First-principles data

[finite-field PBEsol] SiO2 (amorphous, surface OH: 4.1 nm⁻²), those unreacted O-H bonds that were held in place (2 per cell) around the step O-H* + SiMe3(OMe) → O-SiMe2(OMe)* + CH4, 1.5 nm² cell (remark: not checked against measurements; one small patch, and a learned potential made the glass; each bond is taken as a local mode): total integrated IR intensity of their stretching bands before the step (out-of-plane polarization) = 32 km/mol
[finite-field PBEsol] Si(110) slab with H atoms on the remaining surface sites, those unreacted Si-H bonds that were held in place (7 per cell) around the step SiHCl3(g) → SiHCl2* + Cl* (at two bonded surface atoms (bare Ge and bare Ge)), 1.3 nm² cell (remark: not checked against measurements; the product may have lower forms; each bond is taken as a local mode): total integrated IR intensity of their stretching bands after the step (out-of-plane polarization) = 30 km/mol